{"compound": "Mn3Pd7", "space_group": "C2/m", "system": "spins alternating (010) planes", "method": "DFT-r2SCAN", "magnetization M [Bohr magnetons per atom]": 0.00}
{"compound": "Cd2BiPO6", "space_group": "Cmc21", "method": "MACE-MPA-0 (machine-learned potential)", "G_H [GPa]": 27.42, "polycrystalline Young's modulus (Hill) [GPa]": 74.74, "Poisson's ratio ν_H in the Hill approximation": 0.363, "v_L (polycrystal) [km s⁻¹]": 4.378, "polycrystalline transverse sound velocity [km s⁻¹]": 2.031, "elastic-constant Debye temperature T_D [K]": 282.5}
{"compound": "Co5Al4", "space_group": "I4/mmm, no. 139", "system": "-4.5% (001) biaxial strain", "method": "DFT-PBEsol", "magnetization M [Bohr magnetons per atom]": 0.38}
{"compound": "AgLi8", "space_group": "I4/mmm, no. 139", "method": "PET-OMat-S (machine-learned potential)", "softest optical mode frequency at q = 0 (negative if unstable) [cm⁻¹]": 120.3}
{"compound": "AuZn2", "space_group": "Immm", "method": "optB88-vdW", "remark": "doubtful: it relaxed to a cell whose proportions differ from the given one's by over 8%", "softest optical mode frequency at q = 0 (negative if unstable) [cm⁻¹]": 96.78}
{"compound": "Rb3CrTe4", "space_group": "I-43m", "system": "-0.5% biaxial strain in the (001) plane", "method": "SOGGA", "magnetization M [Bohr magnetons per atom]": 0.12}
{"compound": "Ti3Pd4Si4", "space_group": "Immm, no. 71", "method": "DFT-HSE06", "volume per atom [Å³ per atom]": 14.8}
{"compound": "NiGe", "space_group": "C2/m", "system": "+1% biaxial strain in the (001) plane", "method": "DFT-PBEsol", "mean density of states in a window of roughly ±0.2 eV centred on E_F [states/eV per atom]": 0.397, "ΔE vs. the undeformed cell [meV atom⁻¹]": 2.083, "average of the two in-plane principal stresses (tension taken as positive) [GPa]": 2.534}
{"compound": "Mg4Pd3Cd", "space_group": "R-3m, no. 166", "method": "optB86b-vdW", "mean density of states in a window of roughly ±0.2 eV centred on E_F [states/eV per atom]": 0.357}
{"compound": "ZrFeS2", "space_group": "Pmma, no. 51", "method": "DFT-PBEsol", "remark": "not the ground state", "volume per atom [Å³ per atom]": 15.5}
{"compound": "Pb2SnTiO6", "space_group": "Fm-3m", "system": "+0.75% biaxial strain in the (001) plane", "method": "SevenNet-l3i5 (machine-learned potential)", "volume per atom [Å³ per atom]": 13.4}
{"compound": "MgHfN2", "space_group": "P3m1, no. 156", "system": "-0.5% (11-20) biaxial strain", "method": "DFT-HSE06", "computed minimum direct energy gap [eV]": 4.440, "ΔE vs. the undeformed cell [meV atom⁻¹]": 0.761, "average of the two in-plane principal stresses (tension taken as positive) [GPa]": -1.981}
{"compound": "Co4P4Se3S", "space_group": "R3, no. 146", "system": "using the Rh4P4Se3S cell parameters", "method": "GW (G0W0@PBEsol)", "computed minimum direct energy gap [eV]": 1.412}
{"compound": "ZnSe", "space_group": "Fm-3m, no. 225", "method": "HSE06+D3(BJ)", "remark": "doubtful: it includes the strain energy of another functional's geometry", "total-energy difference E − E_R-3m [meV atom⁻¹]": 81.69}
{"compound": "cinnabar-type HgSe", "system": "[11-20]–[1-100] shear strain: +1.2%", "method": "r2SCAN+D3(BJ)", "median optical transition energy E_med [eV]": 3.756, "ΔE vs. the undeformed cell [meV atom⁻¹]": 0.176, "stress in shear [GPa]": 0.179}
{"compound": "CaPbTl2Se2I2", "space_group": "R3m, no. 160", "system": "using the CaPbTl2Se2Br2 cell parameters", "method": "mTASK", "computed energy gap [eV]": 2.25}
{"compound": "Cd5OTe4", "space_group": "I-4m2, no. 119", "system": "P = 1.5 GPa", "method": "DFT-HSE06", "computed energy gap [eV]": 1.30}
{"compound": "Sc2InGa2N5", "space_group": "R3m, no. 160", "method": "DFT-r2SCAN", "computed energy gap [eV]": 1.27}
{"compound": "V2Pt3Zn", "space_group": "P4/mmm, no. 123", "method": "SOGGA11", "E_form [eV per atom]": -0.64}
{"compound": "MgHg2Te3", "space_group": "Cc, no. 9", "method": "DFT-r2SCAN", "directionally averaged hole effective mass (harmonic mean) [m0]": 0.159, "G_H [GPa]": 13.71, "polycrystalline Young's modulus (Hill) [GPa]": 36.82, "Poisson's ratio ν_H in the Hill approximation": 0.343, "v_L (polycrystal) [km s⁻¹]": 2.993}
{"compound": "Sc2Ir3In2", "space_group": "R3m", "method": "DFT-PBEsol", "E_form [eV per atom]": -0.59}
{"compound": "simple cubic Bi", "space_group": "Pm-3m, no. 221", "method": "LDA (VWN)", "mean density of states in a window of roughly ±0.2 eV centred on E_F [states/eV per atom]": 0.559, "mean magnitude of the group velocity on the Fermi surface [10⁵ m/s]": 16.61}
{"compound": "AgH4WNSe4", "space_group": "I-4, no. 82", "method": "rev-vdW-DF2", "E_form [eV per atom]": -0.27}
{"compound": "AgCo4Ni3", "space_group": "P3m1, no. 156", "system": "-0.75% (0001) biaxial strain", "method": "EAM (force field)", "volume per atom [Å³ per atom]": 11.8}
{"compound": "VAu5Ag2", "space_group": "I4/mmm", "method": "PBEsol+DMFT", "computed energy gap [eV]": 0.00}
{"compound": "BeCd2SeTe2", "space_group": "Imm2, no. 44", "system": "using the BeZn2SeTe2 cell parameters", "method": "DFT-HSE06", "computed energy gap [eV]": 2.07}
{"compound": "CeRuSbO", "space_group": "P4/nmm, no. 129", "method": "DFT-PBEsol", "mean density of states in a window of roughly ±0.2 eV centred on E_F [states/eV per atom]": 1.754, "spin polarization near the Fermi level [%]": 70.33, "G_H [GPa]": 49.68, "polycrystalline Young's modulus (Hill) [GPa]": 127.8, "C11 [GPa]": 179.2, "C12 [GPa]": 91.65}
{"compound": "La2GeCl2", "space_group": "R-3m, no. 166", "method": "HSE06+D3", "electron band mass [m0]": 0.39}
{"compound": "VNi7", "space_group": "Fm-3m, no. 225", "system": "+3% (001) biaxial strain", "method": "AM05+SOC", "magnetization M [Bohr magnetons per atom]": 0.17}
{"compound": "Zn3Hg3Se5Te", "space_group": "C2/m, no. 12", "method": "PET-MAD-S 1.6 (machine-learned potential)", "volume per atom [Å³ per atom]": 23.0}
{"compound": "YWF6", "space_group": "Fm-3m, no. 225", "method": "DFT-r2SCAN", "lattice parameter a [Å]": 8.433, "mass density [g/cm^3]": 4.284, "mean nearest-neighbour (NN) spacing [Å]": 2.060, "minimum first-shell distance around Y [Å]": 2.173, "longest center-to-vertex distance in the Y coordination polyhedron [Å]": 2.173}
{"compound": "Sc3TiO2", "space_group": "P6_3/mmc, no. 194", "system": "P = 6 GPa", "method": "DFT-r2SCAN", "lattice parameter a [Å]": 3.104, "unit cell dimension c [Å]": 19.91, "mass density [g/cm^3]": 4.293, "mean nearest-neighbour (NN) spacing [Å]": 2.336, "mean bond length between the O site and its 6 nearest neighbours [Å]": 2.229}